First-principles data

H_i at the NiAl(110)/w-AlN(0001̄) (N-terminated) commensurate interface, Γ = 1/0.93 atoms/nm², 8:11 interface supercell, twisted by 12.4°, AlN lattice strained 3.7% and -2.7%
functional: PBEsol
remark: the same calculation in r2SCAN missed its lab check; an idealized interface, with no sites tried inside the AlN; the conductor would break within itself first
ΔW_sep per solute atom (Rice-Wang), solute on the NiAl fracture surface, negative for embrittlement: -0.34 eV

Ru-site Co at the commensurate RuAl(110)/TiN(111) heterointerface, Ti-terminated on the TiN side, Γ = 1/1.64 atoms/nm², 13:21 interface supercell, twisted by 11.3°, TiN lattice strained 1.7% and -1.2%
functional: r2SCAN
remark: this method missed its lab check; an idealized interface, with no sites tried inside the TiN; the conductor would break within itself first
ΔW_sep per solute atom (Rice-Wang), solute on the RuAl fracture surface, negative for embrittlement: -0.21 eV
shift in the work of separation per unit interface area due to segregation, for cleavage leaving the solute on RuAl: -0.02 J m-2